Simulation summary

We ran GGA-PBEsol on the Ta2RuN3(10-10) surface (P-62m) (4.4 Å slab) and found that its vacuum work function is 4.6 eV.
We ran GGA-PBEsol on the V2Sn(110) surface (I4/mmm) (11.4 Å slab) and found that its vacuum work function is 4.6 eV.
We ran GGA-PBEsol on a (11-20)-oriented film of potassium hexafluoroplatinate(V) (t ≈ 7 Å, outermost F atoms replaced with Cl) and found that its vacuum work function is 6.9 eV.
When the (11-20) surface of Sc2Zr3Zn2 (R3m) (11.9 Å film) is calculated with BEEF-vdW, the vacuum work function is 3.9 eV.
When the Mo2CoNi(100) surface (I4/mmm) (3.7 Å slab) is calculated with DFT-LDA, the vacuum work function is 4.7 eV.
When the rocksalt scandium arsenide(001) surface (16.2 Å slab) is calculated with GGA-PBEsol, the vacuum work function is 4.4 eV.
When the half-Heusler HfRhAs(110) surface (F-43m) (8.5 Å slab) is calculated with r²SCAN, the vacuum work function is 3.9 eV.
When the Ta2WGe3Si3(001) surface (C2) (19.8 Å slab) is calculated with r2SCAN+D3(BJ), the vacuum work function is 4.2 eV.
We ran r²SCAN on the Ta4CN(010) surface (C2/m) (6.2 Å slab) and found that its vacuum work function is 3.6 eV.
When the TaNb4(001) surface (I4/m) (8.2 Å slab) is calculated with r2SCAN+D3(BJ)-ATM, the vacuum work function is 3.6 eV.
We ran r²SCAN on the (100) surface of Co2WSi2 (I4/mmm) (5.3 Å film) and found that its vacuum work function is 4.9 eV.
We ran BEEF-vdW on a (100)-oriented film of SrPd2P4 (with a thickness of about 10 Å, orientation given in the ordered crystal's own axes) and found that its vacuum work function is 4.7 eV.
When a (11-20) film of Sc2SnN (about 10 Å thick (on the ordered crystal's own axes), with Al for the outermost Sc) is calculated with r²SCAN, the vacuum work function is 4.3 eV.
We ran TASK on the La3Ag2Zn(101) surface (P4/mmm) (10.6 Å slab) and found that its vacuum work function is 2.4 eV.
We ran HSE on the (110) surface of InSn2Se4 (I-42d) (10.4 Å film) and found that its vacuum work function is 5.0 eV.
We ran HSE on the Hf5Ru6Sn(001) surface (Immm) (20.4 Å slab) and found that its vacuum work function is 4.4 eV.